Computed values

Task: estimate the BEEF-vdW on rescaled rev-vdW-DF2 geometries result for H incorporated at one Si lattice site in the surface plane of NiSi(111) with mixed Ni–Si termination (axes b < a < c, H sits at the side of the vacancy, whose formation is included) (remark: the same calculation in rev-vdW-DF2 missed its lab check on pure metals).
Answer: substitution energy (H taken from gaseous ½ H2, Si returned to solid Si) 0.66 eV and ΔE_seg (this site minus the equivalent site at 4.9 Å depth) -1.02 eV

Task: estimate the BEEF-vdW on rescaled rev-vdW-DF2 geometries result for W(110) with one top-layer W atom replaced by H (H sits at the side of the vacancy, whose formation is included) (remark: the same calculation in rev-vdW-DF2 missed its lab check on pure metals; metastable, as the impurity lies lower away from the site).
Answer: substitution energy (H taken from gaseous ½ H2, W returned to solid W) 1.15 eV and ΔE_seg (this site minus the equivalent site at 4.4 Å depth) -2.14 eV

Task: estimate the RPBE on rescaled rev-vdW-DF2 geometries result for Ti in place of one Si atom 2.8 Å below the Si/Ti-terminated C54-TiSi2(131) surface (axis convention a < b < c) (remark: the same calculation in rev-vdW-DF2 missed its lab check on pure metals).
Answer: energy to replace one silicon atom with titanium using the elemental solids as reservoirs 0.55 eV and ΔE_seg (this site minus the equivalent site at 4.6 Å depth) -0.29 eV

Q: What does r2SCAN+rVV10 on rescaled rev-vdW-DF2 geometries give for Hf in place of one Ir atom in the top plane of the Ir(100) surface (remark: the same calculation in rev-vdW-DF2 missed its lab check on pure metals; the real surface reconstructs, unlike this one)?
A: The energy to replace one iridium atom with hafnium using the elemental solids as reservoirs is -2.99 eV and the ΔE_seg (this site minus the equivalent site at 3.8 Å depth) is -0.57 eV.

Task: estimate the RPBE on rescaled rev-vdW-DF2 geometries result for Hf in place of one Ta atom 4.2 Å below the Si-terminated TaSi2(10-12) surface (remark: the same calculation in rev-vdW-DF2 missed its lab check on pure metals).
Answer: energy to replace one tantalum atom with hafnium using the elemental solids as reservoirs 0.07 eV

Task: estimate the RPBE on rescaled rev-vdW-DF2 geometries result for one Ti atom filling a single Ni vacancy 4.2 Å beneath the Al/Ni-terminated (110) facet of NiAl (remark: the same calculation in rev-vdW-DF2 missed its lab check on pure metals).
Answer: substitution energy ΔE_sub (Ti source: solid Ti, Ni sink: bulk ferromagnetic Ni) 1.55 eV

Q: What does DFT-r2SCAN give for Ta-site K in amorphous Ru50Ta50 (average over sites) (remark: not checked against measurements; a learned potential made the glass; only 2 sites gave a value)?
A: The substitution energy relative to bulk K and bulk Ta is 5.24 eV.

Task: estimate the RPBE on rescaled rev-vdW-DF2 geometries result for Ge replacing one Ni atom in the topmost atomic layer of the Ni-terminated (100) surface of δ-Ni2Si (b < a < c setting) (remark: the same calculation in rev-vdW-DF2 missed its lab check on pure metals; the clean slab may be magnetic).
Answer: substitution energy ΔE_sub (Ge source: solid Ge, Ni sink: bulk ferromagnetic Ni) -0.20 eV

Task: estimate the RPBE on rescaled rev-vdW-DF2 geometries result for Al in place of one Si atom in the top plane of the Co/Si-terminated CoSi2(110) surface (remark: the same calculation in rev-vdW-DF2 missed its lab check on pure metals).
Answer: energy to replace one silicon atom with aluminum using the elemental solids as reservoirs 0.03 eV and ΔE_seg (this site minus the equivalent site at 3.8 Å depth) -0.01 eV

Q: What does rev-vdW-DF2 give for In in place of one Ta atom 2.2 Å below the Ta(110) surface (remark: this method missed its lab check on pure metals)?
A: The ΔE for host + InH3(g) → host with In in place of one Ta + 3/2 H2(g) + Ta(s) is -1.35 eV and the ΔE_seg (this site minus the equivalent site at 4.6 Å depth) is 0.51 eV.

Task: estimate the BEEF-vdW on rescaled rev-vdW-DF2 geometries result for W in place of one Rh atom 4.5 Å below the stepped Rh(211) surface (remark: the same calculation in rev-vdW-DF2 missed its lab check on pure metals).
Answer: energy to replace one rhodium atom with tungsten using the elemental solids as reservoirs -0.86 eV

Q: What does r2SCAN+rVV10 on rescaled rev-vdW-DF2 geometries give for germanium incorporated substitutionally at one lattice site 5.2 Å into ferromagnetic nickel from its (100) surface (remark: the same calculation in rev-vdW-DF2 missed its lab check on pure metals)?
A: The substitution energy ΔE_sub (Ge source: solid Ge, Ni sink: bulk ferromagnetic Ni) is -0.82 eV.

Q: What does r2SCAN+rVV10 on rescaled rev-vdW-DF2 geometries give for a single N-for-Ti substitution 4.0 Å under the terminating Al plane of Al3Ti(110) (off-site relaxation of N) (remark: the same calculation in rev-vdW-DF2 missed its lab check on pure metals)?
A: The ΔE for host + NH3(g) → host with N in place of one Ti + 3/2 H2(g) + Ti(s) is 2.47 eV.

Task: estimate the rev-vdW-DF2 result for Ti in place of one Si atom in the top plane of the Si-terminated NiSi2(111) surface (Ti relaxes off the site) (remark: this method missed its lab check on pure metals).
Answer: energy to replace one silicon atom with titanium using the elemental solids as reservoirs -0.19 eV and ΔE_seg (this site minus the equivalent site at 4.6 Å depth) 0.39 eV

Q: What does RPBE on rescaled rev-vdW-DF2 geometries give for W in place of one Ru atom 0.2 Å below the Ru/Si-terminated CsCl-type RuSi(110) surface (remark: the same calculation in rev-vdW-DF2 missed its lab check on pure metals)?
A: The energy to replace one ruthenium atom with tungsten using the elemental solids as reservoirs is 1.68 eV and the ΔE_seg (this site minus the equivalent site at 4.2 Å depth) is -0.12 eV.

Q: What does BEEF-vdW on rescaled rev-vdW-DF2 geometries give for Hf in place of one Mo atom 5.0 Å below the Si-terminated tetragonal MoSi2(112) surface (remark: the same calculation in rev-vdW-DF2 missed its lab check on pure metals)?
A: The energy to replace one molybdenum atom with hafnium using the elemental solids as reservoirs is 1.22 eV.

Q: What does BEEF-vdW on rescaled rev-vdW-DF2 geometries give for Mo(110) with one top-layer Mo atom replaced by Al (remark: the same calculation in rev-vdW-DF2 missed its lab check on pure metals)?
A: The energy to replace one molybdenum atom with aluminum using the elemental solids as reservoirs is -1.28 eV and the ΔE_seg (this site minus the equivalent site at 4.4 Å depth) is -0.69 eV.

Task: estimate the r2SCAN+rVV10 on rescaled rev-vdW-DF2 geometries result for Zn_Si in NbSi2(10-12) (Si termination, depth 1.9 Å) (remark: the same calculation in rev-vdW-DF2 missed its lab check on pure metals).
Answer: energy to replace one silicon atom with zinc using the elemental solids as reservoirs 1.38 eV and ΔE_seg (this site minus the equivalent site at 4.1 Å depth) 0.24 eV

Q: What does rev-vdW-DF2 give for the I_Al defect 2.2 Å beneath the Al/Rh-terminated (110) surface of RhAl (remark: this method missed its lab check on pure metals)?
A: The ΔE for host + HI(g) → host with I replacing one Al + ½ H2(g) + Al(s) is 5.06 eV and the ΔE_seg (this site minus the equivalent site at 4.3 Å depth) is -0.94 eV.

Q: What does rev-vdW-DF2 give for a single P-for-Ta substitution 4.0 Å under the terminating Al plane of Al3Ta(110) (off-site relaxation of P) (remark: this method missed its lab check on pure metals)?
A: The ΔE for host + PH3(g) → host with P in place of one Ta + 3/2 H2(g) + Ta(s) is 1.60 eV.

Q: What does rev-vdW-DF2 give for Pd in place of one Ru atom 1.3 Å below the Al-terminated RuAl(100) surface (remark: this method missed its lab check on pure metals)?
A: The energy to replace one ruthenium atom with palladium using the elemental solids as reservoirs is -0.58 eV and the ΔE_seg (this site minus the equivalent site at 4.3 Å depth) is 0.41 eV.

Q: What does rev-vdW-DF2 give for W placed in a single Ti vacancy 4.2 Å below the γ-TiAl(110) surface with Al termination (4-atom cell indexing) (remark: this method missed its lab check on pure metals)?
A: The energy to replace one titanium atom with tungsten using the elemental solids as reservoirs is 0.67 eV.

Task: estimate the rev-vdW-DF2 result for substitutional Mg (Si site, 4.2 Å deep) in Si-terminated RhSi(011) (MnP prototype) (b < a < c setting) (remark: this method missed its lab check on pure metals).
Answer: energy to replace one silicon atom with magnesium using the elemental solids as reservoirs 1.49 eV

Q: What does r2SCAN+rVV10 on rescaled rev-vdW-DF2 geometries give for W in place of one Nb atom in the top plane of the Nb(110) surface (remark: the same calculation in rev-vdW-DF2 missed its lab check on pure metals)?
A: The energy to replace one niobium atom with tungsten using the elemental solids as reservoirs is 0.51 eV and the ΔE_seg (this site minus the equivalent site at 4.6 Å depth) is 0.61 eV.

Task: estimate the rev-vdW-DF2 result for one F atom filling a single Ti vacancy 3.8 Å beneath the Si/Ti-terminated (0001) facet of Ti5Si3 (off-site relaxation of F) (remark: this method missed its lab check on pure metals).
Answer: ΔE for host + HF(g) → host with F replacing one Ti + ½ H2(g) + Ti(s) 3.40 eV

Task: estimate the rev-vdW-DF2 result for substitutional Mg at a site 4.2 Å below the Ru(0001) surface (remark: this method missed its lab check on pure metals).
Answer: energy to replace one ruthenium atom with magnesium using the elemental solids as reservoirs 0.66 eV

Q: What does BEEF-vdW on rescaled rev-vdW-DF2 geometries give for Pd(111) with one top-layer Pd atom replaced by Pt (remark: the same calculation in rev-vdW-DF2 missed its lab check on pure metals)?
A: The energy to replace one palladium atom with platinum using the elemental solids as reservoirs is 0.04 eV and the ΔE_seg (this site minus the equivalent site at 4.5 Å depth) is 0.11 eV.

Task: estimate the rev-vdW-DF2 result for one P atom filling a single Sc vacancy 0.2 Å beneath the Al/Sc-terminated (111) facet of Al3Sc (off-site relaxation of P) (remark: this method missed its lab check on pure metals).
Answer: ΔE for host + PH3(g) → host with P in place of one Sc + 3/2 H2(g) + Sc(s) 1.40 eV and ΔE_seg (this site minus the equivalent site at 4.9 Å depth) -0.93 eV

Q: What does BEEF-vdW on rescaled rev-vdW-DF2 geometries give for O in place of one N atom 2.4 Å below the N-terminated ε-TaN(10-11) surface (remark: the same calculation in rev-vdW-DF2 missed its lab check on pure metals; metastable, as the impurity lies lower away from the site)?
A: The substitution energy (O taken from gaseous H2O minus H2, N returned to gaseous NH3 minus 3/2 H2) is 0.53 eV and the ΔE_seg (this site minus the equivalent site at 4.8 Å depth) is 0.00 eV.

Q: What does rev-vdW-DF2 give for substitutional P at a top-layer Al site of the Al-terminated θ-CuAl2(001) surface (remark: this method missed its lab check on pure metals)?
A: The ΔE for host + PH3(g) → host with P in place of one Al + 3/2 H2(g) + Al(s) is -0.33 eV and the ΔE_seg (this site minus the equivalent site at 4.7 Å depth) is -0.61 eV.

Q: What does BEEF-vdW on rescaled rev-vdW-DF2 geometries give for substitutional Sb at the W site 3.1 Å below the Si-terminated (112) surface of tetragonal WSi2 (remark: the same calculation in rev-vdW-DF2 missed its lab check on pure metals; metastable, as a structure with a displaced host atom lies over 1 eV lower)?
A: The ΔE for host + SbH3(g) → host with Sb in place of one W + 3/2 H2(g) + W(s) is 2.92 eV and the ΔE_seg (this site minus the equivalent site at 5.1 Å depth) is -1.00 eV.

Q: What does RPBE on rescaled rev-vdW-DF2 geometries give for a single In-for-Pt substitution 1.0 Å under the terminating Si plane of PtSi(011) (shortest axis b, longest axis c, indium relaxes out of the lattice site) (remark: the same calculation in rev-vdW-DF2 missed its lab check on pure metals)?
A: The ΔE for host + InH3(g) → host with In in place of one Pt + 3/2 H2(g) + Pt(s) is -0.40 eV.